DFT results

Task: estimate the r2SCAN meta-GGA result for HgZn4Cl6 (P-4m2).
Answer: net magnetization 0.0 μ_B/atom

Q: What does r2SCAN meta-GGA give for Sr3Cu4P4F2 (I4/mmm)?
A: The mean atomic volume is 17 A^3/atom.